Computed values

Within r2SCAN+rVV10, Nb<sub>4</sub>NiGe (P4/mcc) is found to have a theoretical density of 8.59 g cm⁻³, an energy above the lowest-energy combination of other phases of 37 meV atom⁻¹, a cohesive energy of 6.32 eV atom⁻¹ and a density of states at the Fermi level of 0.89 per eV per atom.